DFT results

crystal	symmetry	theory	electron DOS effective mass [m₀]	electron effective density of states (Nc) at 300 K [per cm³]	ΔE to next CB [eV]	mh [m₀]	mdh* [m₀]	Nv at 300 K [per cm³]
C7H4IN	P21/c	r²SCAN+rVV10	5.3	3.1e+20	0.00	4.4	4.5	2.4e+20
BaNd2ZnS5	I4/mcm	r²SCAN	0.53	9.7e+18	0.87	0.83	0.80	1.8e+19